[r²SCAN+rVV10] bare Ru(0001), band of the antisymmetric deformation of CH3 bonded to C (mixed with the C-O stretch of O bonded to C and Ru; bend of CH bonded to two C and Ru; the 2nd highest in wavenumber of 3 such; one mode per cell) at the reacting site after the step Cu(acac)2 → Cu(acac)* + acac*, 1.0 nm² cell (remark: such values missed their lab check in r2SCAN+rVV10; the product may have lower forms): harmonic wavenumber = 1402 cm-1
[ωB97M-V//ωB97X-D3(BJ)] gas-phase dissociative electron attachment e⁻ + WCl4(OiPr)2 → WCl3(OiPr)2 + Cl⁻ (remark: not checked against measurements; far from the other functionals): thermochemical threshold energy at 0 K = -1.20 eV
[RPBE + a Boltzmann size-effect model] Lu2Ni2In (space group Cmmm), averaged over orientations, single crystal with fully diffuse surfaces, with the a axis shorter than b (remark: not checked against measurements; its bulk resistivity comes from a calculation that missed its lab check): thin-film resistivity at 295 K (5 nm thick) = 37.0 μΩ cm, thin-film resistivity at 295 K (10 nm thick) = 27.9 μΩ cm, thin-film resistivity at 295 K (20 nm thick) = 23.2 μΩ cm, thin-film resistivity at 295 K (50 nm thick) = 20.5 μΩ cm
[RPBE] W (tungsten) (space group Im-3m), ordered Mg-for-W substitution (1 per 16 W sites), neutral W15Mg cell of symmetry Pm-3m, in tension along [100], other stresses relaxed: true tensile stress (at 15% tensile strain) = 23.7 GPa, true tensile stress (at 17.5% tensile strain) = 23.2 GPa
[ωB97M-V//ωB97X-D3(BJ)] InCl3 + CH3C(O)OH → In(CH3C(O)O)Cl2 + HCl (protonolysis, gas phase) (remark: this method missed its lab check on activation energies; the saddle lies below the separated products): activation enthalpy at 298 K (from separated reactants, singlet path) = -12.3 kJ/mol
[DFT (r2SCAN)] single C atom inserted into amorphous W64B20N16, in one cell, at the highest saddle of the easiest endless path, with nearby atoms B 1.68, W 2.02, W 2.08, W 2.22, W 2.35 Å away, without zero-point energy (remark: not checked against measurements; a site's energy may be too low, if the glass itself settled; a most stable site has a host atom moved to another place, and a lower one may have been missed; for H in metallic glasses such barriers are mostly above the measured ones; a learned potential made the glass): activation energy of diffusion = 2.97 eV
[PBEsol ΔSCF on r²SCAN+rVV10 geometries] C-type (bixbyite) In2O3(111) without adsorbates, O atom (bonded to Mo, and to In of the surface) of intact adsorbed MoO2Cl2, coverage 0.56 per nm² (remark: not checked against measurements; at best metastable, as a reacted form is lower; less sure, as electrons probably drifted into a level that the hole pulls down): core-level O 1s binding-energy shift (relative to O bonded to Mo in gaseous MoO2Cl2) = -2.00 eV
[PBEsol at r²SCAN's lattice] MgO (magnesia), F-H pair (F_O–H_i), charge 0, C3v symmetry: mean distance from H to 3 Mg neighbours (for the defect's H) = 1.766 Å, bond length F-H (at the defect) = 1.885 Å
[B3LYP-D4/C-PCM] intermediate in the aqueous cleavage of the Si-O bond of Si(OH)2-O in the ring Si(OH)2O(SiH2O) (a cluster model of strained SiO2) by H3PO4, 3 further explicit waters, etchant at 1 mol/L, associative path; at this point: adduct: Si-O distance (bond to the leaving group) = 1.821 Å
[HSE06 on r²SCAN geometries] amorphous InGaZnO4 (cooled at 270 K/ps), O atom (neighbours Ga at 1.85 Å (which has 4 O), Zn at 2.23 Å (5 O), In at 2.23 Å (3 O), In at 2.25 Å (5 O); 4.51 Å from the defect) at an O vacancy holding one H (charge 0; as H on metal; the missing O was bonded to 1 In and 3 Zn; nearest metals Zn at 1.9 Å, Zn at 2.1 Å, Zn at 2.3 Å, In at 2.5 Å and Ga at 3.7 Å) (remark: a learned potential made the glass; the structure isn't a minimum in HSE06; this form is never the stable one in HSE06): net s spin on the atom (in its PAW sphere) = 0.012 electrons, net p spin on the atom (in its PAW sphere) = 0.074 electrons
[optB88-vdW//rev-vdW-DF2] splitting of surface-bound C6H6 into surface-bound cyclo[CCHCHCHCHCH] and one H adatom on the (100) face of rhodium (remark: the same calculation in rev-vdW-DF2 missed its lab check): activation barrier from the adsorbed reactant = 1.46 eV, energy of the transition state relative to the gas-phase reactant = -1.30 eV
[PBEsol ΔSCF on r²SCAN+rVV10 geometries] (10-10) surface of GaN with one OH group bound to each outermost gallium atom and one hydrogen atom to each outermost nitrogen atom, surface O atom (bonded to Ga, and to Hf of the adsorbate; accepting an H bond from N; 0.1 Å below the adsorbate-free surface's top heavy atom) beside reacted Hf(NMe2)4 (split into C6H18HfN3 (on O) and C2H7N (with H from the slab, with no bond to the surface)), coverage 1.01 per nm² (remark: its lab check passed, but had no case like this; other products may be lower): core-level O 1s binding energy (from the vacuum level of the adsorbate-free surface, calibrated to one measured line) = 534.27 eV
[DFT (r2SCAN)] amorphous ternary oxide containing indium and gallium in a mole ratio of 1 to 5, O atom (bonded to 4 Ga at 1.94 to 2.15 Å), defect-free, quenched sample 7 (remark: such values missed their lab check; a learned potential made the glass): quadrupole coupling C_Q of ¹⁷O = -2.52 MHz, field-gradient asymmetry η = 0.86
[r²SCAN on HSE06 geometries] rutile TiO2 (space group P42/mnm), Mn on Ti's site, charge +1, spin 2, about C1 symmetry, nucleus: O with 1 Mn at 1.96 Å and 2 Ti at 2.19 Å, 1.96 Å from the atom with the most spin (remark: a lower, rearranged state exists; in a test radical the isotropic part was over 25% off the all-electron value): isotropic ¹⁷O hyperfine coupling a = -21.5 MHz, axial ¹⁷O hyperfine coupling b (A∥ = a + 2b) = -27.0 MHz
[TASK] interstitial oxygen near the interface between amorphous HfO2 and the underlying amorphous InGa3Zn2O8, 0.1 Å into the amorphous HfO2 from interface 2, bonded to 1 In + 2 O at charge +2, bonded to 2 Ga + 1 In + 1 Zn at charge -2 (remark: one site in one model; the defect moves or rebonds away from this site; its depth differs with its charge; the same calculation in HSE06 missed its lab check): effective correlation energy U (charge +1) = 0.60 eV, effective correlation energy U (charge 0) = 2.04 eV
[HSE06 ΔSCF on r²SCAN+rVV10 geometries] amorphous Si2N2O (NH2: 1.7 nm⁻², OH: 3.4 nm⁻², NH: 3.4 nm⁻²), O atom (in C2HF3O2; bonded to C, and to Si of the surface) of reacted CF3COOH (inserted into a surface Si-N bond), coverage 0.85 per nm² (remark: its lab check passed, but had no case like this; one small patch, and a learned potential made the glass; the surface is metastable, as it has a lower form; other products may be lower): core-level O 1s binding energy (from the vacuum level of the adsorbate-free surface, calibrated to one measured line) = 537.55 eV, core-level O 1s binding-energy shift (relative to the substrate's own line) = 1.23 eV